Calculated properties

Within r²SCAN with semicore states, an O atom (bonded to 1 In, 1 Ga and 2 Zn at 1.97 to 2.19 Å) in a-In–Ga–Zn–O with cation ratio In:Ga:Zn = 2:1:2 (quenched sample no. 3, free of defects) (remark: such values missed their lab check; a learned potential made the glass) is found to have a C_Q(¹⁷O) of 3.64 MHz. An O atom (bonded to 1 In and 3 Zn; 3.45 Å from the defect) at an O vacancy holding two H (charge +2; as one H on metal and a hydroxyl; the missing O was bonded to 3 In and 1 Zn; nearest metals In at 2.0 Å, In at 2.5 Å, In at 2.6 Å, Zn at 2.6 Å and In at 3.6 Å) in a-In–Ga–Zn–O with cation ratio In:Ga:Zn = 5:1:3 was studied in HSE06 on r²SCAN geometries (remark: such values missed their lab check; a learned potential made the glass), where its C_Q(¹⁷O) equals 3.23 MHz. Within HSE06 on r²SCAN geometries, an O atom (bonded to 1 In and 2 Zn; to 2 In and 2 Zn without the defect; 3.08 Å from the defect) at interstitial H (charge -1; as H on metal; nearest metals Zn at 1.5 Å, In at 2.2 Å, Zn at 2.5 Å, In at 2.6 Å and Zn at 2.8 Å) in amorphous In-Zn-O with In:Zn = 1:2 (remark: such values missed their lab check; a learned potential made the glass; usually not the lowest form at this charge; includes a lasting rearrangement of the glass) is found to have a C_Q(¹⁷O) of -2.55 MHz. Within LAK on r²SCAN geometries, an O atom (bonded to 3 In; to 3 In and 1 Ga without the defect; 2.98 Å from the defect) at an O vacancy holding two H (charge +2; as one H on metal and a hydroxyl; the missing O was bonded to 1 In and 2 Ga; nearest metals Ga at 1.8 Å, In at 2.1 Å, Ga at 2.2 Å, In at 3.3 Å and Ga at 3.6 Å) in amorphous In-Ga oxide (In:Ga = 1:2) (remark: such values missed their lab check; a learned potential made the glass; the structure isn't a minimum in HSE06) is found to have a C_Q(¹⁷O) of -2.18 MHz. An O atom (bonded to 2 In and 1 Zn; to 2 In and 2 Zn without the defect; 2.90 Å from the defect) at an O vacancy (charge +2; the missing O was bonded to 1 In, 1 Ga and 1 Zn; nearest metals Zn at 1.7 Å, In at 2.1 Å, Ga at 2.9 Å, Zn at 3.2 Å and Zn at 3.5 Å) in a-InGaZnO₄ obtained at a quenching rate of 270 K ps⁻¹ was studied in HSE06 on r²SCAN geometries (remark: such values missed their lab check; a learned potential made the glass; includes a lasting rearrangement of the glass), where its C_Q(¹⁷O) equals 5.47 MHz. Within HSE06 on r²SCAN geometries, an O atom (bonded to 4 In at 2.06 to 2.45 Å) (the lower in coupling of 2 such) in a-In₂O₃ (quenched sample no. 2, free of defects) (remark: such values missed their lab check; a learned potential made the glass) is found to have a C_Q(¹⁷O) of 1.41 MHz. Within HSE06 on r²SCAN geometries, an O atom (bonded to 1 In and 2 Ga at 1.83 to 2.33 Å) in a-In–Ga–Zn–O with cation ratio In:Ga:Zn = 2:2:1 (quenched sample no. 2, free of defects) (remark: such values missed their lab check; a learned potential made the glass) is found to have a C_Q(¹⁷O) of -4.90 MHz. Within HSE06 on r²SCAN geometries, an O atom (bonded to 3 In and 1 Zn; 3.27 Å from the defect) at an O vacancy (charge +2; the missing O was bonded to 4 In; nearest metals In at 2.3 Å, In at 2.3 Å, In at 2.6 Å, In at 2.6 Å and In at 3.3 Å) in a-In–Ga–Zn–O with cation ratio In:Ga:Zn = 4:2:3 (remark: such values missed their lab check; a learned potential made the glass) is found to have a C_Q(¹⁷O) of -2.90 MHz.